Calculated properties

Task: estimate the r²SCAN+rVV10 result for Ge2H6 adsorbed on methylated amorphous SiO2 (a model of SiOCH), with 2.8 Si-CH3 and 1.4 OH per nm² (1.45 nm² cell) (remark: one patch of a glass that a learned potential made; the slab may have a lower form).
Answer: shortest distance from the molecule's H to the surface's H 2.25 Å and net Bader charge of the adsorbed molecule 0.03 e